Computed values

We ran PBEsol on orthorhombic Ga₂MnTa (Cmmm) and found that its formation enthalpy is -0.12 eV/atom.

We ran PBEsol on rhombohedral NbTaLi₂O₆ (R-3) (+2% biaxial strain in the (0001) plane, other dimensions held) and found that its theoretical direct band gap is 2.912 eV.